When CsNbOBr4 [C2] is calculated with r2SCAN+rVV10, the net spin moment is 0.00 μB/atom. When CmB3C3 [Pm-3n] is calculated with r2SCAN, the shear modulus is 196.1 GPa and the E is 470 GPa. We ran r2SCAN on ThTl2OF4 [Amm2, No. 38] and found that its formation energy is -3.04 eV atom⁻¹. When Si2H5Cl2 [P1, No. 1] is calculated with r2SCAN+D4, the volume per atom is 17.9 Å^3/atom. When Bi2AuCuNa4 [C2/m, No. 12] is calculated with r2SCAN+rVV10, the formation energy is -0.34 eV atom⁻¹. When Al2CuLiS4 [Pc, No. 7] is calculated with PBE, the formation energy is -1.05 eV atom⁻¹. When Cs3InCl6 [P21/c] is calculated with r2SCAN+rVV10, the mass per unit volume is 3.39 g cm⁻³, the energy relative to competing phases is 39 meV/atom and the atomisation energy per atom is 3.32 eV atom⁻¹. We ran r2SCAN+D4 on GaSe3S3Br3 [P-1] and found that its mass per unit volume is 3.50 g cm⁻³.